- monoclinic Al<sub>6</sub>NbTi(010) slab (C2/m), 5.7 Å film: r²SCAN mean distance to the nearest neighbour 2.684 Å, distance between the film's outermost nuclei 3.881 Å, shortest distance between two atoms 2.655 Å
- cubic BiAu(110) slab (Fm-3m), 6.2 Å film: r²SCAN mean distance to the nearest neighbour 2.848 Å, distance between the film's outermost nuclei 3.974 Å, shortest distance between two atoms 2.819 Å
- tetragonal Rh<sub>3</sub>YP(100) slab (I4mm), 7.9 Å film: r²SCAN mean distance to the nearest neighbour 2.356 Å, distance between the film's outermost nuclei 6.006 Å, shortest distance between two atoms 2.189 Å
- In3Ga2P5 (Imm2), (010) surface, 10.1 Å film: HSE06 mean distance to the nearest neighbour 2.428 Å, distance between the film's outermost nuclei 8.276 Å, shortest distance between two atoms 2.378 Å
- Rh<sub>3</sub>Ti, (111) thin film, about 13 Å thick, with Co for the outermost Rh: PBEsol mean distance to the nearest neighbour 2.565 Å, height between the outermost atoms 10.64 Å, distance from a replaced site to the nearest atom of the rest of the film 2.522 Å
- Mg4La2AuAg (Amm2), (110) surface, 8.0 Å film: r²SCAN mean distance to the nearest neighbour 2.840 Å, distance between the film's outermost nuclei 7.304 Å, shortest distance between two atoms 2.698 Å
- O3-sodium cobalt oxide(11-20) slab (R-3m), 4.3 Å film: r²SCAN (remark: doubtful: the run may have ended in a false, metastable or unconverged electronic or spin state) mean distance to the nearest neighbour 1.951 Å, distance between the film's outermost nuclei 3.503 Å, shortest distance between two atoms 1.774 Å
- trigonal HgSnS<sub>2</sub>(11-20) slab (P-3m1), 10.9 Å film: r²SCAN mean distance to the nearest neighbour 2.618 Å, distance between the film's outermost nuclei 9.779 Å, shortest distance between two atoms 2.358 Å
- tetragonal zirconium germanate(110) slab (I4<sub>1</sub>/amd), 11.9 Å film: HSE06 mean distance to the nearest neighbour 1.810 Å, distance between the film's outermost nuclei 11.40 Å, shortest distance between two atoms 1.728 Å
- MgHf2O5 (Cmcm), (001) surface, 5.2 Å film: r²SCAN mean distance to the nearest neighbour 1.923 Å, distance between the film's outermost nuclei 4.309 Å, shortest distance between two atoms 1.833 Å
- rhombohedral Al<sub>2</sub>CoTi(11-20) slab (R3m), 8.5 Å film: r²SCAN mean distance to the nearest neighbour 2.382 Å, distance between the film's outermost nuclei 7.324 Å, shortest distance between two atoms 2.160 Å
- tetragonal Sc<sub>4</sub>SiSe<sub>3</sub>(100) slab (I4/mmm), 8.1 Å film: r²SCAN mean distance to the nearest neighbour 2.645 Å, distance between the film's outermost nuclei 5.787 Å, shortest distance between two atoms 2.529 Å